We ran DFT-HSE06 on F(C)-Be(Si) in 4H-silicon carbide [P63mc] (4H polytype, charge 0, spin 1/2, on the hexagonal site of Si and the quasi-cubic site of C, about C1 symmetry, nucleus: Be with 3 C at 1.79 to 1.80 Å, part of the defect, 3.58 Å from the atom with the most spin) (remark: this charge is never the stable one) and found that its smallest-magnitude principal ⁹Be hyperfine value is 0.00 MHz, its intermediate-magnitude principal ⁹Be hyperfine value is 0.19 MHz and its largest in absolute value of the three ⁹Be principal hyperfine couplings is -1.06 MHz.